Calculated properties

When Si–N bond cleavage by F⁻ in the silicon nitride cluster model Si(OH)3-NHSi(NH2)3 in aqueous solution (3 further explicit waters, etchant at 1 mol/L, associative path) is calculated with ωB97M-V/SMD//B3LYP-D4 (remark: this method missed its lab check), the relative free energy of the product complex (PC) at 25 °C, with the sum of the isolated reactants set to zero is 2.3 kJ/mol.

We ran PBE0-D3(BJ)/SMD//B3LYP-D4 on Ge–Si bond cleavage in GeHF2-SiH3 (a cluster model of SiGe) by HF in aqueous solution (3 further explicit waters, etchant at 1 mol/L, direct path with no adduct) (remark: this method missed its lab check) and found that its relative free energy of the product complex (PC) at 25 °C, with the sum of the isolated reactants set to zero is 18.3 kJ/mol.

When Sc–O bond cleavage in Sc(OH)F(H2O)-OSc(OH)2(H2O) (a cluster model of Sc2O3) by H3PO4 in aqueous solution (3 further explicit waters, etchant at 1 mol/L, a path on which the metal first binds the new group) is calculated with LC-ωPBE-D3(BJ)/SMD//B3LYP-D4 (remark: this method missed its lab check; includes the metal's uptake of water; the metal may hold too few waters; forms with a further bridge, which can be much lower, were left out), the relative free energy of the product complex (PC) at 25 °C, with the sum of the isolated reactants set to zero is -115.5 kJ/mol.

We ran PBE0-D3(BJ)/SMD//B3LYP-D4 on the wet-etch step in which aqueous HF2⁻ with NH4⁺ cleaves the Ge-Ge bond of Ge(OH)3-GeH3 (cluster model of Ge) (3 further explicit waters, etchant at 1 mol/L, its parts already together, associative path) (remark: this method missed its lab check) and found that its relative free energy of the product complex (PC) at 25 °C, with the sum of the isolated reactants set to zero is 5.8 kJ/mol.

When H3O⁺-mediated acid hydrolysis of Si(OH)3-H at the silicon–hydrogen bond in aqueous media (3 further explicit waters, etchant at 1 mol/L, associative path) is calculated with r²SCAN-D4/SMD//B3LYP-D4 (remark: this method missed its lab check; a structure keeps a stray imaginary mode; probably too high, as the hydronium must stay beside the bond), the relative free energy of the product complex (PC) at 25 °C, with the sum of the isolated reactants set to zero is -49.3 kJ/mol.

When the reaction of the HF2⁻ anion with YF2(H2O)–OY(OH)2(H2O) (model compound for Y2O3) that cleaves the Y–O linkage in water (3 further explicit waters, etchant at 1 mol/L, a path on which the metal first binds the new group) is calculated with ωB97M-V/SMD//B3LYP-D4 (remark: this method missed its lab check; includes the metal's uptake of water; the metal may hold too few waters; forms with a further bridge, which can be much lower, were left out), the relative free energy of the product complex (PC) at 25 °C, with the sum of the isolated reactants set to zero is -121.6 kJ/mol.

When the aqueous cleavage of the Si-O bond of SiF3-OSiH3 (a cluster model of SiO2) by water (helped by H2SO4) (3 further explicit waters, etchant at 1 mol/L, its parts already together, associative path) is calculated with r²SCAN-D4/SMD//B3LYP-D4 (remark: this method missed its lab check), the relative free energy of the product complex (PC) at 25 °C, with the sum of the isolated reactants set to zero is 27.9 kJ/mol.

When the breaking of the Sn-O bond in a cluster model of SnO2, SnF3-OSn(OH)3, by aqueous H2O2 along a pathway that preserves the latter's O-O bond (3 further explicit waters, etchant at 1 mol/L, a path on which the metal first binds the new group) is calculated with PBE0-D3(BJ)/SMD//B3LYP-D4 (remark: this method missed its lab check; includes the metal's uptake of water; the metal may hold too few waters; forms with a further bridge, which can be much lower, were left out), the relative free energy of the product complex (PC) at 25 °C, with the sum of the isolated reactants set to zero is -110.4 kJ/mol.

When Ge–Ge bond breaking in Ge(OH)3–GeH3 by F⁻ accompanied by NH4⁺ in aqueous medium, a molecular model of germanium (3 further explicit waters, etchant at 1 mol/L, its parts already together, associative path) is calculated with LC-ωPBE-D3(BJ)/SMD//B3LYP-D4 (remark: this method missed its lab check), the relative free energy of the product complex (PC) at 25 °C, with the sum of the isolated reactants set to zero is 47.3 kJ/mol.

We ran PBE0-D3(BJ)/SMD//B3LYP-D4 on the Sc–O scission reaction between H3PO4 and a water-solvated scandium silicate cluster (Sc(OH)2(H2O)-OSi(OH)3) (3 further explicit waters, etchant at 1 mol/L, a path on which the metal first binds the new group) (remark: this method missed its lab check; includes the metal's uptake of water; the metal may hold too few waters; forms with a further bridge, which can be much lower, were left out) and found that its relative free energy of the product complex (PC) at 25 °C, with the sum of the isolated reactants set to zero is -81.6 kJ/mol.

When H3O⁺-assisted cleavage of the Ti–O bond by HF in water for the Ti(OH)F2-OTi(OH)3 cluster model of TiO2 (3 further explicit waters, etchant at 1 mol/L, its parts already together, a path on which the metal first binds the new group) is calculated with PBE0-D3(BJ)/SMD//B3LYP-D4 (remark: this method missed its lab check; includes the metal's uptake of water; the metal may hold too few waters; forms with a further bridge, which can be much lower, were left out), the relative free energy of the product complex (PC) at 25 °C, with the sum of the isolated reactants set to zero is -32.2 kJ/mol.